Calculated properties

Within LAK on r²SCAN geometries, an In atom (bonded to 6 O at 2.08 to 2.39 Å) in amorphous indium gallium oxide with an atomic In:Ga ratio of 2:1 (defect-free, melt-quenched sample 3) (remark: such values missed their lab check, which had only other elements; a learned potential made the glass) is found to have a nuclear quadrupole interaction constant C_Q(¹¹⁵In) of -137 MHz.
Within DFT-r2SCAN, niobium at the coincidence interface joining Ru(0001) to β-Si3N4(0001) (most open Ru site, solute density 1/1.58 nm⁻², coincidence cell 25:3, twist 30°, ε(Si3N4) = 2.6%, 2.6%) (remark: not checked against measurements; an idealized interface, with no sites tried inside the Si3N4) is found to have a segregation energy from substitutional solution in bulk ruthenium (negative when the solute is bound) of -0.81 eV.
The removal of one surface atom as NH3(g) on 5.3 nm⁻² HF adsorbed on β-Si3N4(0001) with 6.0 nm⁻² NH2 and 6.0 nm⁻² NH (cell area 1.50 nm²) was studied in HSE06//r²SCAN+rVV10 (remark: not checked against measurements; an upper bound), where its lowest-energy removal cost among the sites examined, any ligands taken off the surface equals 0.29 eV.
Al on Ti's site (0.4 Å outside the electrode's outer plane; nearest its centre are Al at 0.0 Å, O at 1.8 Å and N at 2.0 Å) in a stack of TiN(001)/HfO2(010)/TiN(001) heterostructure with HfO2 in the monoclinic phase was studied in PBEsol on r²SCAN geometries (remark: atoms' shifts narrowly missed their lab check; one small model of the interface; the stack has a lower, rebuilt form), where its initial-state contribution to the defect-induced Ti 2p binding-energy shift of an atom 3.1 Å from the defect's center equals -0.01 eV, its change in Ti 2p binding energy on introducing the defect (initial-state model, 2-atom average at 3.2 Å from the defect centre) equals 0.04 eV, its initial-state contribution to the defect-induced Hf 4f binding-energy shift of an atom 3.2 Å from the defect's center equals 0.02 eV, its change in Ti 2p binding energy on introducing the defect (initial-state model, 2-atom average at 3.3 Å from the defect centre) equals 0.02 eV and its initial-state contribution to the defect-induced O 1s binding-energy shift of an atom 3.4 Å from the defect's center equals 0.01 eV.
the reaction Ir(MeCp)(cod)* + O* → Ir(cod)* + cyclo[C(CH3)(O)CHCHCHCH]* on Ir(111) precovered with 5.0 O per nm² (1.61 nm² cell, cod: 1,5-cyclooctadiene) was studied in r²SCAN+rVV10//rev-vdW-DF2 (remark: the same calculation in rev-vdW-DF2 missed its lab check on clean surfaces' barriers; the barrier may be too high, as the path starts above the reactants' lowest state; the path may rise further; only an estimate, as no saddle converged), where its ETS − EIS, with the reactants adsorbed separately as the initial state equals 2.34 eV.
Within r²SCAN+rVV10, the reaction O-H* + Ir(acac)3 → O-Ir(acac)2* + Hacac (first ligand exchange) on α-phase Al2O3(0001) surface after hydroxylation, with an areal density of bridging OH of 15.3 nm⁻² (surface supercell of 1.37 nm²) (remark: a bond of the adsorbed molecule has already changed; a structure isn't fully relaxed) is found to have a zero-point correction to E_ads before reaction of -0.03 eV.
Within HISS, a substitutional F impurity at the O site in wurtzite BeO (N↑ − N↓ equivalent to 0 μB at q = +1 and 1 μB at q = 0) (remark: one charge is never the lowest (negative U); from an extrapolated curve; such values missed their lab check) is found to have a structural relaxation energy of the q = 0 state from the atomic positions of the q = +1 state of 2.46 eV and a S (q = 0, from the q = +1 geometry) of 41.
the Zr adatom on Si-terminated C49 ZrSi2(130) (ideal cut, lowest-energy termination) was studied in DFT-PBEsol (remark: the same calculation in r2SCAN missed its lab check on pure metals' adatoms; its lowest form is Si vacancy plus Si adatom plus Zr adatom; a lower path may exist; may depend on the cell's size; uses lower magnetic states in which it wasn't relaxed; this ideal face wouldn't be stable in equilibrium), where its height of the saddle point above the unreconstructed defect for motion across [001] equals 2.45 eV.
Within RPBE//rev-vdW-DF2, the reaction MoCp(CO)2(NO)* + O* → Mo(cyclo[CCHCHCHCH])(CO)2(NO)* + OH* on Mo(110) precovered with 11.4 O per nm² (A = 1.75 nm²) (remark: the layer has a lower arrangement that the search missed; the layer rearranges into a higher form than its reference, and a lower one may exist; the clean surface's cell may differ in width) is found to have a change in apparent activation energy relative to the clean surface, both measured from the gas phase of 3.86 eV.
Within HISS, Lu on Hf's site next to a vacancy of O in monoclinic HfO2 (P21/c) (on the O site with 3 Hf neighbours at a mean 2.08 Å, net spin 0 μB at charge -1 and 1 μB at charge -2) (remark: the pair isn't bound at some charges; such barriers missed their lab check, and real ones can be far lower) is found to have a classical activation energy for electron capture at charge -1, from the CC diagram of 0.11 eV.
Within DFT-r2SCAN, interstitial boron at the Σ3 symmetric tilt grain boundary with (112) boundary plane and [1-10] tilt axis in fluorite CoSi2 (A = 1.04 nm² per solute) (remark: not checked against measurements; it's nearly two separate defects in one place; the fracture surfaces are metastable; the host has moments that may be an artifact) is found to have a solute-induced change in the work of separation per solute atom in the Rice-Wang model, solute staying where cleavage leaves it (negative = embrittling) of 0.38 eV, a solute-induced change in work of separation, without solute migration to a more stable surface site of 0.06 J/m2 and a free-surface segregation energy from its most stable form, which pushes one Co off its site into an interstice, in bulk CoSi2 (negative if bound) (solute left where the cleavage finds it) of 0.17 eV.
Within optB88-vdW//rev-vdW-DF2, atomic I adsorbed on Ru(0001) precovered with 2.5 acac per nm² (1.59 nm² cell, acac: acetylacetonate) (remark: the same calculation in rev-vdW-DF2 missed its lab check on clean surfaces) is found to have an adsorption energy E_ads (negative = bound) of -3.49 eV.
Within ωB97X-D3(BJ), the exit-channel complex of the gas-phase HfH(CH3O)3 + AlH3 → HfH2(CH3O)2 + AlH2(CH3O) ligand exchange (multiplicity = 1) is found to have an aluminum–oxygen distance for the bond that the reaction forms of 1.82 angstrom and an Al–O Mayer BO (bond made in the reaction) of 0.67.
Within RPBE//rev-vdW-DF2, AlH(CH3)* → AlH* + CH3* on the Al/Cu-terminated η2-CuAl(001) surface, indexed with b < c < a (remark: the barrier may be too low, as DFT didn't follow the whole path) is found to have an ETS − EIS, with the adsorbed reactant as initial state of 1.00 eV.
Al on Si's site next to Pt on Si's site in diamond cubic Si (Fd-3m) (net spin 0 μB at charge +1 and 1 μB at charge 0) was studied in DFT-HSE06 (remark: such energies were too low in their lab check), where its vertical emission energy for radiative capture of an electron by the defect in charge state +1 equals 0.66 eV, its E_opt (vertical), electron photoionization to the conduction band from charge 0 equals 0.94 eV, its vertical transition energy for radiative hole capture, initial charge state 0 equals 0.20 eV and its vertical photoionization energy for hole emission from charge state +1 equals 0.48 eV.
Within DFT-HSE06, an O atom (bonded to 3 Al at 1.73 to 1.86 Å; 3.0 Å from the defect's centre; 2.9 Å into the amorphous Al2O3 from the interface at the Ga face (0001) of GaN) at an O vacancy with added H (charge +1; 0.7 Å into the amorphous Al2O3 from the interface at the Ga face (0001) of GaN) in a stack of Al2O3 on GaN(0001) (remark: one small model of the interface; the glass has partly ordered) is found to have a ground-state IAO charge of O of -0.91 e.
Ga on Si's site in 3C-SiC (F-43m) (3C polytype, charge 0, spin 1/2, about C3v symmetry, nucleus: Ga with 4 C at 1.98 to 2.11 Å, part of the defect, 2.11 Å from the atom with the most spin) was studied in DD-PBE0 on HSE06 geometries (remark: the isotropic part lacks core polarization), where its A_iso(⁶⁹Ga) equals -116 MHz and its axial hyperfine coupling constant b of ⁶⁹Ga (with A∥ = a + 2b) equals 25.9 MHz.
Within DFT-r2SCAN, interstitial Na in amorphous Ni55W45 (largest-void insertion with ionic relaxation, mean of the per-site values) (remark: this method missed its lab check; a learned potential made the glass; single hops understate the barrier to diffusion) is found to have an activation energy of the lowest-barrier elementary jump of 1.86 eV.
A Ga atom (bonded to 4 O; to 5 O without the defect; 2.68 Å from the defect) at an O vacancy holding one H (charge -1; as H on metal; the missing O was bonded to 2 In and 1 Ga; nearest metals In at 1.9 Å, In at 1.9 Å, Ga at 1.9 Å, In at 3.3 Å and Ga at 3.5 Å) in amorphous indium gallium oxide with an atomic In:Ga ratio of 1:2 was studied in DFT-r2SCAN (remark: not checked against measurements; a learned potential made the glass; metals trap two of the electrons, and in HSE06 such forms are almost never as stable as charge +1; without the cell's charged background, about 0.2 eV higher per unit of positive charge; with the core hole its sign may differ), where its initial-state ΔBE(Ga 1s) vs. the Ga mean in the defect-free film equals 0.30 eV and its ΔEB(Ga 1s, initial state) with respect to the same site in the defect-free cell equals 0.19 eV.
A substitutional Mg impurity at the Sc site in C-type Sc2O3 (Sc site, CN = 6 (O), d_avg = 2.12 Å, M = 2 μB (q = +1), 1 μB (q = 0)) was studied in DFT-HSE06 (remark: the same atoms are lower as another defect; from an extrapolated curve; such values missed their lab check), where its structural relaxation energy of the q = +1 state from the atomic positions of the q = 0 state equals 0.95 eV and its S (q = +1, from the q = 0 geometry) equals 20.
Within r²SCAN+rVV10, the etch step (*Ge)SiHF2 + HF(g) + H2O(g) → *GeH + H2O(g) + SiHF3(g) (HF breaking the last Si-Ge back bond, with H2O as the proton's relay) on H-covered Ge(111) with one adatom bound to each topmost Ge (in-plane cell area of 1.25 nm²) (remark: its k-points omit Γ, so the gap may be too wide) is found to have an E_HOMO − E_vac of the slab before reaction of -4.89 eV and a slab LUMO energy vs. vacuum before the reaction step of -3.41 eV.
Within r²SCAN+rVV10//rev-vdW-DF2, the reaction SiOCH(CH3)2* → CH3CH(CH3)O* + Si* on Si/Ti-terminated C54-TiSi2(131) (axes a < b < c) (remark: not checked against measurements) is found to have a ΔE_rxn (species adsorbed separately) of -0.44 eV.
Within r²SCAN+rVV10, a C atom (in C2H5Zn; bonded to 3 H and C) of reacted ZnEt2 (split into C2H5Zn (on Ge) and C2H5 (on Si)) on bare Si0.5Ge0.5(100), with buckled dimers (p(2×2)) (coverage 0.82 per nm²) (remark: one random arrangement of the alloy; other products may be lower) is found to have a d_min(C–H) of 1.09 angstrom, a largest bonded C–H distance of 1.10 angstrom, a d(C–C) of 1.53 angstrom and a vertical distance above the highest heavy atom of the adsorbate-free surface of 2.2 angstrom.
An O atom (bonded to 1 In, 1 Ga and 1 Zn; 2.42 Å from the defect) at interstitial H (charge +1; as a hydroxyl; nearest metals Ga at 2.3 Å, In at 2.8 Å, Ga at 3.0 Å, Zn at 3.1 Å and Ga at 3.2 Å) in non-crystalline In–Ga–Zn oxide with [In]:[Ga]:[Zn] = 1:4:1 was studied in HSE06 on r²SCAN geometries (remark: such values missed their lab check; a learned potential made the glass; includes a lasting rearrangement of the glass), where its oxygen-17 quadrupolar coupling C_Q equals 3.59 MHz.